{"compound": "bare Pnma-NiSi(010) (shortest cell edge along b)", "system": "surface Ni atom (bonded to 4 Si, and to N of the adsorbate; 0.7 Å above the adsorbate-free surface's top heavy atom) beside intact adsorbed Ta(NtBu)(NEt2)3, surface coverage 0.44 nm⁻²", "method": "RPBE ΔSCF on r²SCAN+rVV10 geometries", "remark": "its lab check passed, but had no case like this; the thin slab distorts; the surface is metastable, as it has a lower form; its calibration, in a metal, may not carry over", "core-level Ni 2p3/2 binding energy (from the Fermi level, calibrated to one measured line) [eV]": 853.00}
{"compound": "adsorbate-free Ni(111)", "system": "surface Ni atom (bonded to 9 Ni, and to N of the adsorbate; 0.1 Å above the adsorbate-free surface's top heavy atom; one of 2 alike) beside the adsorbed product of the step N2H4 → NHNH2* + H* (N2H4 dissociates at a bond to H), surface coverage 1.20 nm⁻²", "method": "RPBE ΔSCF on r²SCAN+rVV10 geometries", "remark": "its calibration, in a metal, may not carry over; the product may have lower forms; about the mean of a spin-split line", "core-level Ni 2p3/2 binding energy (from the Fermi level, calibrated to one measured line) [eV]": 852.05}